DFT results

rhombohedral Cu4PdY [R3m, No. 160]; MACE-MPA-0 (machine-learned potential); volume: 16 Å³ per atom
orthorhombic FeCaSrBaO5 [Imm2, No. 44], pressure: 2 GPa; hybrid DFT (HSE06); density of states within about 0.2 eV of the Fermi level: 0.098 states/eV per atom; spin polarisation near the Fermi level: -47.66 %; largest spin moment on one atom: 3.048 μB
orthorhombic PtNbTa [Fmmm, No. 69]; hybrid DFT (HSE06); density of states within about 0.2 eV of the Fermi level: 0.577 states/eV per atom
tetragonal Mo5Lu [P4/mmm, No. 123]; DFT (r2SCAN); lowest optical phonon at the zone centre (negative if imaginary): 66.61 cm⁻¹
orthorhombic TiAg2Se3 [Imm2, No. 44]; MACE-MPA-0 (machine-learned potential) (remark: without LO-TO splitting); highest zone-center phonon: 294 cm⁻¹
Fe5As [Cmmm]; DFT (LDA); density of states within about 0.2 eV of the Fermi level: 0.910 states/eV per atom; spin polarisation near the Fermi level: 23.86 %; largest spin moment on one atom: 2.208 μB
hexagonal ordered AgGa0.5Al0.5O2 [P-6m2, No. 187]; PET-OMAD-S+D3(BJ) (machine-learned potential); shear modulus (Hill average): 52.81 GPa; Young's modulus (Hill average): 143.2 GPa; elastic constant C11: 279.2 GPa; elastic constant C12: 89.21 GPa; elastic constant C13: 78.27 GPa; elastic constant C33: 480.3 GPa
orthorhombic RhIrW2 [Pmm2, No. 25]; DFT-PBEsol; lowest optical phonon at the zone centre (negative if imaginary): 94.70 cm⁻¹; electron-phonon coupling constant λ: 0.442; electrons' mean free path at 300 K: 7.517 nm
tetragonal SnHgAg2S4 [I-42m, No. 121]; hybrid DFT (HSE06); theoretical smallest direct gap: 1.010 eV; hole mass (harmonic mean over directions): 0.323 m_e; vs expt.: SnHgAg2S4 (wurtzite-stannite, Pmn21): band gap = 1.32 eV
monoclinic Mg3BeTe4 [Cm, No. 8], -1.5% axial strain along [010] at fixed cross-section; DFT-PBEsol; lowest optical phonon at the zone centre (negative if imaginary): 34.94 cm⁻¹; mean electronic relative permittivity: 6.177; long-wavelength refractive index (mean over directions): 2.485
orthorhombic ordered Ba0.5Ca0.5Ga2O4 [Imm2, No. 44], pressure: 15 GPa; DFT-PBEsol; static dielectric constant: 10
Ba2CdH6 [Fm-3m]; DFT (LDA); static dielectric constant: 20
MgCd2Te3 [Cmc21], -1.5% uniaxial strain along [001]; MACE-MPA-0 (machine-learned potential); energy relative to the unstrained cell: 1.214 meV/atom; uniaxial stress, positive in tension: -0.709 GPa
hexagonal Ti [P6/mmm, No. 191]; vdW-DF-cx; mean Fermi velocity: 2.230 10⁵ m/s
thortveitite-type Mn2As2O7; PBEsol0 (remark: not the ground state); magnetic moment: 0.9 μB per atom
La2SrSnO6 [R-3]; DFT-PBEsol; bulk modulus: 95 GPa
orthorhombic Zr2NbC [Cmcm, No. 63]; hybrid DFT (HSE06); lowest optical phonon at the zone centre (negative if imaginary): 82.64 cm⁻¹
tetragonal SrBaSbF [P4/nmm, No. 129], at the lattice parameters of BaSrBiF; hybrid DFT (HSE06); theoretical band gap: 1.5 eV
cubic ZnSe, sheared by +3.38% between the [110] and [001] axes; PET-OMat-S (machine-learned potential); energy relative to the unstrained cell: 3.248 meV/atom; shear stress: 1.289 GPa
tetragonal NbSc2Si2 [P4/mbm, No. 127]; DFT (LDA); volume: 17 Å³ per atom
CrRu3 [Pm-3m]; hybrid DFT (HSE06); density of states within about 0.2 eV of the Fermi level: 0.666 states/eV per atom; mean Fermi velocity: 7.367 10⁵ m/s
tetragonal ordered MgSe0.2Te0.8 [I-4m2, No. 119]; DFT-PBEsol; bulk modulus: 38 GPa
zinc-blende MgSe [F-43m, No. 216], (001) in-plane biaxial strain of +0.8%; PBEsol on HSE06 bands+SOC; electron mobility at 300 K (mean over directions): 315.9 cm²/(V s); electron mobility at 300 K (in the strained plane, on average): 315.5 cm²/(V s); electron mobility at 300 K (normal to the strained plane): 316.7 cm²/(V s); hole mobility at 300 K (mean over directions): 16.25 cm²/(V s); hole mobility at 300 K (in the strained plane, on average): 15.09 cm²/(V s); hole mobility at 300 K (normal to the strained plane): 18.58 cm²/(V s)
tetragonal RuFeSc2 [P4/mmm, No. 123]; MACE-MPA-0 (machine-learned potential); highest zone-centre vibration of the computed cell: 213.0 cm⁻¹